Simulation summary

## methylated amorphous SiO₂ with 2.8 Si-CH₃/nm² and 1.4 OH/nm² (model of SiOCH), reaction O-H* + SiH3Me → O-SiH2Me* + H2 (SiH3Me = methylsilane), 1.45 nm² surface unit cell, gas-phase pressure of 10 Pa
transition-state theory on ωB97M-V//r²SCAN+rVV10 results
remark: not checked against measurements; one patch of a glass that a learned potential made; the slab may have a lower form
log10 of the desorption rate constant of the gaseous product in s⁻¹ at 250 °C: 12.6

## the first intermediate in the aqueous cleavage of the Si-O bond of SiF3-OSi(OH)3 (a cluster model of SiO2) by HF with H3O⁺, 3 further explicit waters, etchant at 1 mol/L, its parts already together, associative path; at this point: adduct
ωB97M-V/SMD//B3LYP-D4 results
Wiberg bond index of the Si–O bond to the leaving group: 0.68
intrinsic atomic orbital (IAO) charge on the Si center: 2.06 e
leaving O atom charge (IAO): -1.02 e

## Ge(100)-(2×1) with two H per dimer, one on each dimer atom, reaction SnCl4 → SnCl3* + Cl*, 1.28 nm² surface unit cell, gas-phase pressure of 10 Pa
transition-state theory on optB88-vdW//r²SCAN+rVV10 results
remark: r2SCAN+rVV10 missed its lab check on sticking probabilities; a lower path may exist; with estimated vibrations
log10 of the forward rate constant from the adsorbed state (s⁻¹) at 250 °C: 0.7

## B2 OsZr, relaxed using the r2SCAN functional
r²SCAN + Boltzmann transport with a constant relaxation time results
remark: this method missed its lab check on Hall coefficients for a constant mean free path
ordinary Hall effect (OHE) coefficient at 295 K (weak field, negative for electrons): 5.19 ×10⁻¹⁰ m³/C

## the aqueous cleavage of the Al-O bond of Al(OH)2(H2O)-OSi(OH)3 (a cluster model of a silicate of Al) by HO2⁻ (keeping its O-O bond), 3 further explicit waters, etchant at 1 mol/L, a path on which the metal first binds the new group
ωB97M-V/SMD//B3LYP-D4 results
remark: this method missed its lab check; the change with temperature is unreliable; the metal has fewer neighbors than in many solids, so may react far more easily than its film; the metal may hold too few waters; ωB97M-V's barriers on metals are below measured ones; forms with a further bridge, which can be much lower, were left out
free energy of activation ΔG_act (80 °C, max. rise from reactants or any prior minimum): 72.0 kJ/mol
log10 of the Eyring rate constant per bond (s⁻¹) at 80 °C and 1 M etchant: 2.2

## CC(O)CHC(CF3)O adsorbed on Ru(0001)
rev-vdW-DF2 results
nearest-neighbour C_ads–Ru_surf distance: 1.99 angstrom
nearest-neighbour O_ads–Ru_surf distance: 2.15 angstrom
longest C-C bond length in the adsorbate: 1.53 angstrom
longest intra-adsorbate C-O bond length: 1.37 angstrom
longest intra-adsorbate C-F bond length: 1.36 angstrom

## an isolated pair of neutral Hg and Tl atoms, lowest electronic state found
scalar-relativistic r²SCAN results
HOMO level at 1 Å separation: -6.78 eV
HOMO level at 1.1 Å separation: -6.01 eV
HOMO level at 1.2 Å separation: -5.06 eV
HOMO level at 1.3 Å separation: -4.80 eV
HOMO level at 1.4 Å separation: -5.16 eV
HOMO level at 1.5 Å separation: -4.81 eV

## single chlorine atom on the clean, distorted (100) face of cubic TaN
r²SCAN+rVV10 results
remark: this method missed its lab check on barriers; the program warned about an electronic state; the slab's magnetism may be an artefact; a soft, vacancy-free slab, unlike the real crystal
hopping barrier along the easiest diffusion direction: 0.365 eV
hopping diffusion barrier along the second easiest direction: 0.536 eV

## Pca2₁ Hf₀.₅Zr₀.₅O₂ with 6.25% Er on cation sites, compensated by vacancies on 1.56% of O sites, (001) film, +2% biaxial strain, Hf₁₅Zr₁₅Er₂O₆₃ SQS cell, single domain, axis 1 = long axis, axis 3 ∥ P (fluorite reference)
LDA results
remark: not checked against measurements
piezoelectric stress constant e33: -1.99 C/m2
piezoelectric stress constant e31: -1.88 C/m2
piezoelectric stress constant e32: -1.61 C/m2
piezoelectric stress constant e15: -0.36 C/m2
piezoelectric stress constant e24: 0.56 C/m2

## amorphous In-Zn oxide (In:Zn = 1:3), Zn atom (bonded to 4 O; 3.89 Å from the defect) at an O vacancy (charge +2; the missing O was bonded to 1 In and 3 Zn; nearest metals Zn at 1.7 Å, In at 2.0 Å, Zn at 2.6 Å, Zn at 3.1 Å and Zn at 3.2 Å)
r²SCAN results
remark: not checked against measurements; a learned potential made the glass; without the cell's charged background, about 0.2 eV higher per unit of positive charge; with the core hole its sign may differ
Zn 1s XPS binding energy shift (initial-state approximation) referenced to the mean of all Zn sites in the defect-free film: 0.18 eV
defect-induced initial-state shift in the Zn 1s binding energy of the same atom: 0.08 eV

## aqueous cleavage of the Ge-O bond of Ge(OH)3-OSiH3 (a cluster model of SiGe's oxide) by NH2OH (by its O), associative pathway, 3 additional explicit waters, etchant concentration 1 mol/L
ωB97M-V/SMD//B3LYP-D4 results
remark: this method missed its lab check
ΔG of the reactant complex vs. separated reactants (25 °C): 23.6 kJ/mol
relative Gibbs energy of TS1 (Ge-O formation, 25 °C, separated reactants taken as zero): 40.0 kJ/mol
relative Gibbs energy of the intermediate adduct (25 °C, separated reactants taken as zero): 10.7 kJ/mol
ΔG(separated reactants → TS2) for Ge–O bond cleavage with transfer of hydrogen at 25 °C: 60.1 kJ/mol
G_rel of the product complex (25 °C, reference: infinitely separated reactants): 24.6 kJ/mol

## gas-phase dissociative electron attachment e⁻ + Ca(allyl)2 → Ca(allyl) + allyl⁻
r²SCAN-D4//ωB97X-D3(BJ) results
remark: not checked against measurements
minimum energy thermochemically required for the reaction at 0 K: 2.10 eV

## elemental silicon, Al_{Si} defect, in the q = -1 charge state
r²SCAN results
distance of the aluminum atom from its nominal lattice position: 0.00 angstrom

## gas-phase dissociative ionization e⁻ + Hf(EtCp)(NMe2) → Hf(NMe2)⁺ + EtCp + 2 e⁻
B2GP-PLYP-D3(BJ)//ωB97X-D3(BJ) results
remark: not checked against measurements
minimum energy thermochemically required for the reaction at 0 K: 10.04 eV

## zinc-blende SiC (3C, F-43m) containing 7.6×10²⁰ Te atoms/cm³ in place of 1.56% of the C atoms, neutral dopants in a periodic supercell, undoped r2SCAN lattice parameters, without SOC
LAK on r²SCAN geometries results
remark: the same calculation in HSE06 missed its lab check
calculated ΔE_g (undoped host, same electron density, jellium background): -0.051 eV
optical effective mass for the same electron doping modelled by a uniform neutralising background instead of dopants: 0.377 m_e
bare free-carrier plasmon energy of the impurity-free host with the same number of added electrons in jellium: 2.35 eV

## gas-phase reaction MoCl5 + cyclo[OSiH2OSiH2OSiH2] → Mo(OSiH2OSiH2OSiH2Cl)Cl4, second reactant: a molecular model of a siloxane ring of three Si; surface modeled: silica
PW6B95-D3(BJ)//ωB97X-D3(BJ) results
remark: not checked against measurements
298 K activation enthalpy for the doublet channel measured from the separated-reactant asymptote: 39.5 kJ/mol